DFT results

Formula & Space group & Theory & Result \\
\hline
Al$_2$B$_6$N$_5$P$_3$ & P3m1 & r2SCAN meta-GGA & direction-averaged hole mass m$_h$ (harmonic mean) 0.361 m0 \\
Cs4TeSeS4 & Cm & HSE06 hybrid DFT & direction-averaged hole mass m$_h$ (harmonic mean) 4.498 m0; mixing energy relative to Cs$_2$SeS$_2$ and Cs$_2$TeS$_2$ in the Cmc21 structure 0.296 meV atom⁻¹ \\